Simulation summary

We ran r2SCAN on the (100) surface of HgZn4S4Se [Imm2] (7.8 Å film) and found that its mean nearest-neighbour distance is 2.319 angstrom, its z_max − z_min of the slab's atomic positions is 6.505 angstrom and its shortest interatomic distance is 2.273 angstrom. When the (001) surface of β-FeB [Pnma] (7.9 Å film) is calculated with PBEsol, the mean nearest-neighbour distance is 1.910 angstrom, the z_max − z_min of the slab's atomic positions is 6.939 angstrom and the shortest interatomic distance is 1.679 angstrom. We ran r2SCAN on the (110) surface plane of tetragonal ordered Mg0.8Zn0.2Ag [P4/mmm, No. 123] (6.9 Å film) and found that its mean nearest-neighbour distance is 2.789 angstrom, its z_max − z_min of the slab's atomic positions is 4.882 angstrom and its shortest interatomic distance is 2.735 angstrom. When the (001) surface plane of orthorhombic Ba5P4 [Cmce, No. 64] (8.3 Å film) is calculated with HSE06, the mean nearest-neighbour distance is 2.939 angstrom, the z_max − z_min of the slab's atomic positions is 6.612 angstrom and the shortest interatomic distance is 2.258 angstrom. We ran HSE06 on the (110) surface plane of cubic O2Zn (8.6 Å film) and found that its mean nearest-neighbour distance is 1.657 angstrom, its z_max − z_min of the slab's atomic positions is 8.184 angstrom and its shortest interatomic distance is 1.451 angstrom. When the (010) surface plane of orthorhombic Ag2BaHfSe4 [I222, No. 23] (11.4 Å film) is calculated with r2SCAN, the mean nearest-neighbour distance is 2.627 angstrom, the z_max − z_min of the slab's atomic positions is 10.94 angstrom and the shortest interatomic distance is 2.506 angstrom. When the (11-20) surface of TlAsF6 [R-3] (11.3 Å film) is calculated with HSE06, the mean nearest-neighbour distance is 1.900 angstrom, the z_max − z_min of the slab's atomic positions is 10.34 angstrom and the shortest interatomic distance is 1.729 angstrom. When the (10-10) surface plane of rhombohedral AuCoS2 [R-3m, No. 166] (9.6 Å film) is calculated with r2SCAN, the mean nearest-neighbour distance is 2.214 angstrom, the z_max − z_min of the slab's atomic positions is 8.769 angstrom and the shortest interatomic distance is 2.067 angstrom. We ran PBEsol on the (11-20) surface plane of rhombohedral CoIrNiRh [R3m, No. 160] (3.9 Å film) and found that its mean nearest-neighbour distance is 2.379 angstrom, its z_max − z_min of the slab's atomic positions is 2.490 angstrom and its shortest interatomic distance is 2.223 angstrom. We ran PBEsol on a slab model of the (010) surface of Pd6YZn5 (about 12 Å thick ({110} on the underlying tetragonal axes), with Ni for the outermost Pd) and found that its mean nearest-neighbour distance is 2.592 angstrom, its out-of-plane distance between the outermost atoms is 10.45 angstrom and its distance from a substituent to the closest unsubstituted atom of the slab is 2.422 angstrom. When a two-dimensional crystal of trigonal ordered InTe0.5Se0.5 [P-3m1, No. 164] (1 layer) is calculated with r²SCAN+D3(BJ), the mean nearest-neighbour distance is 2.742 angstrom, the out-of-plane distance between the outermost atoms is 5.434 angstrom and the a-axis length is 4.167 angstrom. When the (11-20) surface of Cs4ZnAs2 [R-3m] (15.4 Å film) is calculated with HSE06, the mean nearest-neighbour distance is 3.051 angstrom, the z_max − z_min of the slab's atomic positions is 12.90 angstrom and the shortest interatomic distance is 2.310 angstrom. When the (100) surface plane of orthorhombic Cu2La3Sn2 [Immm, No. 71] (8.8 Å film) is calculated with r2SCAN, the mean nearest-neighbour distance is 2.783 angstrom, the z_max − z_min of the slab's atomic positions is 7.161 angstrom and the shortest interatomic distance is 2.447 angstrom. We ran r²SCAN+D3(BJ) on a two-dimensional crystal of rhombohedral NbS6Sn2 [R-3, No. 148] (1 layer) and found that its mean nearest-neighbour distance is 2.508 angstrom, its out-of-plane distance between the outermost atoms is 2.859 angstrom and its a-axis length is 6.340 angstrom. We ran PBEsol on a slab model of the (010) surface of Ba3Cu2O5 (about 8 Å thick (on the ordered crystal's own axes), with Ca for the outermost Ba) and found that its mean nearest-neighbour distance is 2.079 angstrom, its out-of-plane distance between the outermost atoms is 6.631 angstrom and its distance from a substituent to the closest unsubstituted atom of the slab is 2.364 angstrom. We ran HSE06 on the (001) surface plane of monoclinic CaGeO3 [C2/c, No. 15] (8.0 Å film) and found that its mean nearest-neighbour distance is 1.842 angstrom, its z_max − z_min of the slab's atomic positions is 6.938 angstrom and its shortest interatomic distance is 1.687 angstrom. We ran r2SCAN on the (110) surface plane of tetragonal MnNb4Ta3 [P4/mmm, No. 123] (9.1 Å film) and found that its mean nearest-neighbour distance is 2.665 angstrom, its z_max − z_min of the slab's atomic positions is 6.873 angstrom and its shortest interatomic distance is 2.438 angstrom. When the (100) surface plane of tetragonal Ag2BaBi2 [P4/nmm, No. 129] (9.9 Å film) is calculated with r2SCAN, the mean nearest-neighbour distance is 3.005 angstrom, the z_max − z_min of the slab's atomic positions is 8.163 angstrom and the shortest interatomic distance is 2.850 angstrom. We ran PBEsol on the (001) surface of ScFe4As2 [P42/mnm] (9.3 Å film) and found that its mean nearest-neighbour distance is 2.404 angstrom, its z_max − z_min of the slab's atomic positions is 7.917 angstrom and its shortest interatomic distance is 2.299 angstrom. When the (110) surface plane of monoclinic Nb2O7Sr2 [C2/m, No. 12] (16.9 Å film) is calculated with HSE06, the mean nearest-neighbour distance is 1.948 angstrom, the z_max − z_min of the slab's atomic positions is 15.83 angstrom and the shortest interatomic distance is 1.802 angstrom. We ran r2SCAN on the (10-10) surface of Ta2NbP3 [R32] (4.9 Å film) and found that its mean nearest-neighbour distance is 2.482 angstrom, its z_max − z_min of the slab's atomic positions is 3.759 angstrom and its shortest interatomic distance is 2.465 angstrom. When the (001) surface of Zr2IrP [P21/m] (7.1 Å film) is calculated with r2SCAN, the mean nearest-neighbour distance is 2.562 angstrom, the z_max − z_min of the slab's atomic positions is 5.476 angstrom and the shortest interatomic distance is 2.446 angstrom. When the (110) surface of HfZr2TiN4 [P4mm] (4.5 Å film) is calculated with r2SCAN, the mean nearest-neighbour distance is 2.152 angstrom, the z_max − z_min of the slab's atomic positions is 2.426 angstrom and the shortest interatomic distance is 2.089 angstrom. When the (100) surface plane of tetragonal Hf4Rh3Zn [I4/mmm, No. 139] (9.2 Å film) is calculated with r2SCAN, the mean nearest-neighbour distance is 2.658 angstrom, the z_max − z_min of the slab's atomic positions is 7.305 angstrom and the shortest interatomic distance is 2.567 angstrom. We ran r2SCAN on the (11-20) surface of Rb4PtAs2 [R-3m] (14.5 Å film) and found that its mean nearest-neighbour distance is 2.975 angstrom, its z_max − z_min of the slab's atomic positions is 11.77 angstrom and its shortest interatomic distance is 2.322 angstrom. We ran r2SCAN on the (110) surface plane of cubic AuSb [Fm-3m, No. 225] (6.0 Å film) and found that its mean nearest-neighbour distance is 2.756 angstrom, its z_max − z_min of the slab's atomic positions is 3.842 angstrom and its shortest interatomic distance is 2.727 angstrom. We ran r2SCAN on the (110) surface plane of tetragonal AuRhZr [I4mm, No. 107] (12.1 Å film) and found that its mean nearest-neighbour distance is 2.678 angstrom, its z_max − z_min of the slab's atomic positions is 9.900 angstrom and its shortest interatomic distance is 2.579 angstrom. When the (110) surface of CaZnP [C2/m] (11.2 Å film) is calculated with r2SCAN, the mean nearest-neighbour distance is 2.569 angstrom, the z_max − z_min of the slab's atomic positions is 10.22 angstrom and the shortest interatomic distance is 2.339 angstrom. We ran HSE06+D3 on a two-dimensional crystal of orthorhombic STeW [Pmma, No. 51] (2 layers) and found that its mean nearest-neighbour distance is 2.491 angstrom, its out-of-plane distance between the outermost atoms is 10.56 angstrom and its mean interlayer distance is 6.860 angstrom. When a slab model of the (11-20) surface of AlInSc (about 14 Å thick, with Cd for the outermost Al) is calculated with PBEsol, the mean nearest-neighbour distance is 2.840 angstrom, the out-of-plane distance between the outermost atoms is 12.44 angstrom and the distance from a substituent to the closest unsubstituted atom of the slab is 2.883 angstrom. When the (110) surface plane of cubic Nb2VW [Fm-3m, No. 225] (4.5 Å film) is calculated with r2SCAN, the mean nearest-neighbour distance is 2.601 angstrom, the z_max − z_min of the slab's atomic positions is 2.322 angstrom and the shortest interatomic distance is 2.597 angstrom. When the (010) surface of CdHgZnSe3 [Cm] (8.4 Å film) is calculated with HSE06, the mean nearest-neighbour distance is 2.491 angstrom, the z_max − z_min of the slab's atomic positions is 6.838 angstrom and the shortest interatomic distance is 2.401 angstrom.